Within r2SCAN + harmonic transition-state theory, a Si dangling bond (backed by three Si, a centre of the Pb family) near the interface of Si2N2O on Si(001) (0.8 Å into the Si from interface 1, total charge 0, reaction: Si• + HF → Si-F + H) (remark: one path at one site in one model; the released atom ends up bonded, not free; an end point may not be fully relaxed; only H's modes are counted; no tunnelling; not checked against measurements) is found to have a kinetic isotope effect on the reverse rate, hydrogen over deuterium (at 125 °C) of 2.5 and a kinetic isotope effect on the reverse rate, hydrogen over deuterium (at 400 °C) of 1.8.
N(CH3)2 adsorbed on Ru/Si-terminated CsCl-type RuSi(110) (lateral cell area: 0.97 nm²) was studied in r2SCAN+rVV10//rev-vdW-DF2 (remark: not checked against measurements; at best metastable in rev-vdW-DF2; a forced packing, past saturation), where its mean formation energy per adsorbate (8.2 per nm², against CH4(g), NH3(g) and H2(g)) equals 4.46 eV.